When Y3Ir2CuAl3 [P-62m] is calculated with DFT (r2SCAN), the nearest neighbours (Cu–Al) is 2.62 Å, the nearest neighbours (Ir–Al) is 2.70 Å and the nearest neighbours (Y–Cu) is 2.88 Å.
When TaVNiIr [Pmmm] is calculated with DFT (r2SCAN), the mean interband ε2 from 800 to 2500 nm is 48.
We ran DFT (r2SCAN) on CsAlTiO4 [Imm2] and found that its electron density of states mass is 22 m_e, its effective density of conduction states at 300 K is 2.6e+21 per cm³, its distance to the next conduction band is 0.00 eV, its hole mass is 10 m_e, its hole density of states mass is 13 m_e and its effective density of valence states at 300 K is 1.2e+21 per cm³.
When CrMn4Co3 [P4/mmm] is calculated with DFT (r2SCAN), the states at the Fermi level is 0.56 per eV per atom.
When AuSn5Te4 [I4/mmm] is calculated with r2SCAN+rVV10, the permittivity at 633 nm (ε1) is -17 and the permittivity at 633 nm (ε2) is 29.
We ran DFT (r2SCAN) on GdHSe [P-6m2] and found that its hole mass (in the ab plane) is 0.23 m_e and its hole mass (along c) is 1.4 m_e.
When Ag6AuF12 [P-1] is calculated with hybrid DFT (HSE06), the theoretical band gap is 0.3 eV.
We ran DFT (r2SCAN) on Sr2CuAu3Ge4 [P-4m2] and found that its reflectance (450 nm) is 38 %, its reflectance (550 nm) is 47 %, its reflectance (633 nm) is 59 % and its reflectance (650 nm) is 61 %.
We ran r2SCAN+rVV10 on Cu2MnSnTe2Se2 [C2] and found that its energy of formation is -0.4 eV/atom.
We ran r2SCAN+rVV10 on SrLaSe2 [R-3m] and found that its wavelength (dip in reflectance) is 490 nm and its reflectance (dip in reflectance) is 9 %.
When MgCu5Al2 [P4/mmm] is calculated with DFT (r2SCAN), the mean Bader charge (Mg) is 1.59 e, the mean Bader charge (Cu) is -0.82 e and the mean Bader charge (Al) is 1.26 e.
When CeCuH4 [Ama2] is calculated with DFT (r2SCAN), the nearest neighbours (Cu–H) is 1.62 Å and the nearest neighbours (Ce–H) is 2.40 Å.